First-principles data

| Crystal | Space group | Case | Functional | Remark | Formation energy [eV] |
|---|---|---|---|---|---|
| tetragonal LaRhNiGa2 | No. 129 | neutral point defect V_{Ga} (5-fold site), 30-atom supercell, referenced to the pure elements | MS-B86bl | doubtful: it includes the strain energy of another functional's geometry | 2.9 |
| monoclinic Sc4BiSe2 | No. 11 | neutral point defect V_{Bi}, 28-atom supercell, referenced to the pure elements | r2SCAN+SOC | doubtful: it includes the strain energy of another functional's geometry | 3.0 |
| trigonal K3TiNb2O9 | No. 164 | neutral point defect V_{Nb}, 30-atom supercell, referenced to the pure elements | r2SCAN-L | doubtful: it includes the strain energy of another functional's geometry | 17.3 |
| Rb2NiBr4Cl2 | I4/mmm | neutral Ni interstitial, 36-atom cell, from the pure elements | MACE-MPA-0 (machine-learned potential) | - | -1.1 |
| Ti4N | Cmmm | neutral Ti vacancy (14-fold site), 30-atom cell, Ti-rich | HSE06 | doubtful: it includes the strain energy of another functional's geometry | 3.6 |
| Cd2HgZn3Se6 | Cm | neutral Se vacancy (next to 2 Cd and 2 Zn), 36-atom cell, from the pure elements | r2SCAN+SOC | doubtful: it includes the strain energy of another functional's geometry | 2.9 |
| InGaWO6 | P-421m | neutral W vacancy, 36-atom cell, from the pure elements | PBEsol | - | 17.9 |
| La3Si2N3O4 | I-4m2 | neutral N interstitial, 60-atom cell, from the pure elements | PBEsol | - | 2.5 |
| monoclinic La2Mn2CGe2 | No. 12 | neutral point defect V_{Ge}, 28-atom supercell, referenced to the pure elements | PBEsol | doubtful: the cells may be in different spin or electronic states, so their differences needn't come from the stated change | 3.3 |
| tetragonal YCuIn5 | No. 123 | neutral point defect Cu_{In} (12-fold site), 28-atom supercell, referenced to the pure elements | rMS-RPBEl | doubtful: it includes the strain energy of another functional's geometry | 0.5 |
| rhombohedral In4Ga2AlAs7 | No. 160 | neutral point defect Al_{Ga} (site 1 of 2), 56-atom supercell, referenced to the pure elements | r2SCAN | - | -0.4 |
| CaIn2Bi | P4/mmm | neutral Ca-on-Bi antisite, 32-atom cell, from the pure elements | r2SCAN | - | 0.2 |